DFT results

DFT (PBEsol) gives InCu₆V (space group #123) (remark: not the ground state) a polycrystalline transverse sound velocity of 2.320 km/s and a θD^el of 331.7 K.
DFT (PBEsol) predicts that Li₂Mg₂Ca₃P₄ (space group #164) has a polycrystalline transverse sound velocity of 4.327 km/s and a θD^el of 525.0 K.
DFT (PBEsol) predicts that PbCrF4 (space group C2/m) has a polycrystalline transverse sound velocity of 1.833 km/s and a θD^el of 244.8 K.
PET-OMat-S (machine-learned potential) predicts that Sc6ZnS2 (space group P-62c) has a polycrystalline transverse sound velocity of 2.564 km/s and a θD^el of 320.5 K.
DFT (r2SCAN) gives ReV (space group #74) a polycrystalline transverse sound velocity of 3.271 km/s and a θD^el of 452.2 K.
DFT (PBEsol) predicts that InB6As7 (space group R3) has a polycrystalline transverse sound velocity of 4.173 km/s and a θD^el of 552.5 K.
DFT (r2SCAN) predicts that SnPdGd (space group #189) (keeping the GdPdAl lattice) has a polycrystalline transverse sound velocity of 2.235 km/s and a θD^el of 274.5 K.
DFT (r2SCAN) gives FeIr₈ (space group #139) a polycrystalline transverse sound velocity of 3.123 km/s and a θD^el of 428.2 K.
DFT (r2SCAN) gives CoRhSr₂N (space group #123) a polycrystalline transverse sound velocity of 2.581 km/s and a θD^el of 306.0 K.
DFT (PBEsol) gives NbSc₂SbO₈ (space group #65) (keeping the Sc₂BiSbO₈ lattice) a polycrystalline transverse sound velocity of 4.237 km/s and a θD^el of 606.1 K.
DFT (r2SCAN) predicts that WNb₃ (space group #71) has a polycrystalline transverse sound velocity of 1.846 km/s and a θD^el of 240.4 K.
PET-MAD-S 1.6 (machine-learned potential) predicts that HgCu₂GeSe₂Te₂ (space group #5) has a polycrystalline transverse sound velocity of 1.790 km/s and a θD^el of 201.8 K.
DFT (PBEsol) gives CuNi₂Pt₄Co (space group #99) a polycrystalline transverse sound velocity of 2.516 km/s and a θD^el of 356.8 K.
DFT (PBEsol) gives PtCo₆Ge₄ (space group #156) a polycrystalline transverse sound velocity of 2.108 km/s and a θD^el of 304.2 K.
DFT (PBEsol) predicts that NbAlO₄ (space group #18) has a polycrystalline transverse sound velocity of 4.558 km/s and a θD^el of 699.3 K.
PET-OMat-S (machine-learned potential) gives GaInSe₂ (space group #227) a polycrystalline transverse sound velocity of 1.856 km/s and a θD^el of 212.7 K.
DFT (r2SCAN) gives CoCuAl (space group P3m1) a polycrystalline transverse sound velocity of 3.373 km/s and a θD^el of 482.6 K.
PET-MAD-S 1.6 (machine-learned potential) gives CdK₂SiTe₄ (space group #42) a polycrystalline transverse sound velocity of 1.591 km/s and a θD^el of 163.9 K.
MACE-MPA-0 (machine-learned potential) gives V6TeSe (space group P3) a polycrystalline transverse sound velocity of 2.603 km/s and a θD^el of 361.6 K.
DFT (PBEsol) predicts that HfBi₂PbO₆ (space group #146) (remark: doubtful: two programs disagree under PBEsol) has a polycrystalline transverse sound velocity of 1.291 km/s and a θD^el of 174.9 K.
PET-OMat-S (machine-learned potential) gives Al₂TaTi₃N₂ (space group #164) (ordered P-3m1 structure with 17% unlike-atom pairs) a polycrystalline transverse sound velocity of 4.145 km/s and a θD^el of 573.7 K.
DFT (PBEsol) gives Bi₃FeRh₄La₂ (space group #115) (remark: not the ground state) a polycrystalline transverse sound velocity of 1.721 km/s and a θD^el of 208.2 K.
In the lab, Ru (P63/mmc) shows a transverse speed of sound of 3.74 km/s (hcp) and a Debye temperature of 600 K (0 K). DFT (PBEsol) predicts that hcp Ru has a polycrystalline transverse sound velocity of 4.140 km/s and a θD^el of 576.9 K.
DFT (PBEsol) predicts that Ag₂Nb (space group #71) (keeping the NbPd₂ lattice) has a polycrystalline transverse sound velocity of 2.447 km/s and a θD^el of 331.4 K.
DFT (r2SCAN) predicts that Ni₃Pd₂PtMn₄ (space group #99) has a polycrystalline transverse sound velocity of 2.584 km/s and a θD^el of 361.9 K.
PET-OMat-S (machine-learned potential) gives TiNbCo4 (space group P4122) a polycrystalline transverse sound velocity of 3.533 km/s and a θD^el of 505.3 K.
PET-MAD-S 1.6 (machine-learned potential) gives CaPb2Te3 (space group C2/m) a polycrystalline transverse sound velocity of 1.790 km/s and a θD^el of 182.6 K.
GAM gives RaO (space group #194) a polycrystalline transverse sound velocity of 1.610 km/s and a θD^el of 186.1 K.
PET-OMat-S (machine-learned potential) gives CuCo₂NbTi (space group #40) a polycrystalline transverse sound velocity of 2.601 km/s and a θD^el of 363.5 K.
EAM (force field) gives AgPt₆Zr (space group #38) a polycrystalline transverse sound velocity of 1.316 km/s and a θD^el of 176.1 K.
MACE-MPA-0 (machine-learned potential) predicts that AuCu₂Ag₅ (space group #1) has a polycrystalline transverse sound velocity of 1.573 km/s and a θD^el of 206.9 K.
DFT (r2SCAN) gives MgBa₅ (space group #123) a polycrystalline transverse sound velocity of 1.183 km/s and a θD^el of 100.8 K.